Calculated properties

SnAu2F8 in P-1 by SevenNet-l3i5+D3(BJ) (machine-learned potential) => minimum optical phonon frequency ω_min at the Γ point (imaginary modes negative) 45.90 cm-1
CaMgTaN3 in P21/m, (001) surface, 7.7 Å film by r2SCAN meta-GGA => ionization potential (IP) 5.01 eV
SnGe2SSe5 in Cm, monoclinic by r2SCAN+D3(BJ) (remark: doubtful) => electron effective mass 0.32 m0
IrBa2O3 in Immm, orthorhombic, (1 0 0) facet, 7.7 Å film by r2SCAN meta-GGA => γ_surf 1.18 J/m²